Calculated properties

r2SCAN meta-GGA predicts that neutral Pd on the Co site in Co3PdNi3 (No. 146) (28-atom supercell) has a density of electronic states g(E) within roughly 0.4 eV on either side of the Fermi level of 0.957 states/eV per atom, a spin polarization ratio near the Fermi energy of -73.24 %, a total magnetic moment per cell of 30.89 Bohr magnetons and a maximum site-projected spin moment of 2.041 Bohr magnetons. r2SCAN+rVV10 predicts that Pt2NiPdAu2Ga2 (P4mm) has a density of electronic states g(E) within roughly 0.4 eV on either side of the Fermi level of 0.307 states/eV per atom. DFT-LDA gives YRuAl11 (No. 2) a density of electronic states g(E) within roughly 0.4 eV on either side of the Fermi level of 0.415 states/eV per atom. optB88-vdW gives Zr2S3 (No. 12) a density of electronic states g(E) within roughly 0.4 eV on either side of the Fermi level of 0.425 states/eV per atom. HSE03 gives a neutral K vacancy defect in K2HfTaO6 (No. 225) (40-atom supercell) a density of electronic states g(E) within roughly 0.4 eV on either side of the Fermi level of 0.487 states/eV per atom. HSE06 hybrid DFT predicts that H substituting for O (next to 2 Cu) in Sr2CuO3 (Immm) (6.67% H) has a density of electronic states g(E) within roughly 0.4 eV on either side of the Fermi level of 0.091 states/eV per atom. HSE12 predicts that La-site Sc in low-temperature orthorhombic lanthanum cuprate (substitution level 1/8) has a density of electronic states g(E) within roughly 0.4 eV on either side of the Fermi level of 0.104 states/eV per atom. r2SCAN meta-GGA gives neutral Se on the I site in Mo3Se3I (No. 148) (28-atom supercell) a density of electronic states g(E) within roughly 0.4 eV on either side of the Fermi level of 0.523 states/eV per atom. r2SCAN meta-GGA predicts that Sc2Ir5B4 (Fmmm) has a density of electronic states g(E) within roughly 0.4 eV on either side of the Fermi level of 0.294 states/eV per atom. v2-sregTM gives Sn-site Ge in AuInSn (No. 131) (12.5% Ge doping) a density of electronic states g(E) within roughly 0.4 eV on either side of the Fermi level of 0.364 states/eV per atom. r2SCAN+rVV10 gives a neutral Ni vacancy defect (site 1 of 2) in Ni2AuCu (No. 119) (32-atom supercell) a density of electronic states g(E) within roughly 0.4 eV on either side of the Fermi level of 0.844 states/eV per atom, a spin polarization ratio near the Fermi energy of -61.30 %, a total magnetic moment per cell of 9.145 Bohr magnetons and a maximum site-projected spin moment of 0.735 Bohr magnetons. r2SCAN+D3(BJ) gives Ge substituting for C (next to 3 Ta and 3 Ti) in Ta3Ti2V2C7 (R-3m) (14.3% Ge) a density of electronic states g(E) within roughly 0.4 eV on either side of the Fermi level of 0.407 states/eV per atom. HSE06 hybrid DFT gives a neutral Ga vacancy defect (site 2 of 3) in Ca5Ga3 (No. 69) (32-atom supercell) (remark: doubtful: the average over energy may be far from the value at the Fermi level itself, and can even change the other way) a density of electronic states g(E) within roughly 0.4 eV on either side of the Fermi level of 0.577 states/eV per atom. DFT-LDA gives Zr3GeSi (No. 12) a density of electronic states g(E) within roughly 0.4 eV on either side of the Fermi level of 0.719 states/eV per atom. DFT (PBEsol) gives Ta15GeCo8 (No. 44) (remark: doubtful: the average over energy may be far from the value at the Fermi level itself, and can even change the other way) a density of electronic states g(E) within roughly 0.4 eV on either side of the Fermi level of 0.912 states/eV per atom. DFT-LDA gives Hf2CrIr (P4/mmm) a density of electronic states g(E) within roughly 0.4 eV on either side of the Fermi level of 0.861 states/eV per atom, a spin polarization ratio near the Fermi energy of -29.31 % and a maximum site-projected spin moment of 1.050 Bohr magnetons.